crystal & symmetry & system & theory & result \\
\hline
SnGe & Pmna & under biaxial strain of +0.5% in the (001) plane & DFT-r2SCAN & longest distance from Sn to its first shell of neighbours 2.829 Å; strain normal to the (001) plane -0.426 % \\
Sn2CSi5 & Cmm2 & at 1 GPa & DFT-r2SCAN & longest distance from Sn to its first shell of neighbours 2.537 Å; change in volume -1.077 % \\
SnGe₇S₂Se₆ & Pm & under biaxial strain of +0.8% in the (001) plane & rev-vdW-DF2 & longest distance from Sn to its first shell of neighbours 2.764 Å; strain normal to the (001) plane -0.323 % \\
SnCdO2 & Cm & -1.5% biaxial strain in the (010) plane & rev-vdW-DF2 & longest distance from Sn to its first shell of neighbours 2.613 Å; strain normal to the (010) plane 1.134 % \\
Si₃GeSn₂ & Cm & uniaxial strain ε = -0.75% along [001] & DFT-PBEsol & longest distance from Sn to its first shell of neighbours 2.748 Å; mean transverse strain 0.182 % \\
SnSiGe₂ & Pmm2 & - & DFT-r2SCAN & longest distance from Sn to its first shell of neighbours 2.610 Å \\
SnSiO₄ & P2₁ & under biaxial strain of +1% in the (010) plane & DFT-PBEsol & longest distance from Sn to its first shell of neighbours 2.174 Å; strain normal to the (010) plane -0.246 % \\
SnGeSb₄Te₈ & Cm & under biaxial strain of -2.4% in the (001) plane & DFT-PBEsol & longest distance from Sn to its first shell of neighbours 3.306 Å; strain normal to the (001) plane 1.848 % \\
SnSi₄Ge₅ & Cm & uniaxial strain ε = +1.5% along [010] & DFT-PBEsol & longest distance from Sn to its first shell of neighbours 2.626 Å \\
Sn₅Ge₇ & C2 & under biaxial strain of +3% in the (010) plane & DFT-r2SCAN & longest distance from Sn to its first shell of neighbours 2.919 Å; strain normal to the (010) plane -1.891 % \\
Cu2NiSn & Amm2 & -2% biaxial strain in the (001) plane & DFT-PBEsol & longest distance from Sn to its first shell of neighbours 2.733 Å; strain normal to the (001) plane 2.424 % \\
CuIn₂Sn₂ & C2/c & uniaxial strain ε = -3% along [010] & DFT-PBEsol & longest distance from Sn to its first shell of neighbours 3.337 Å \\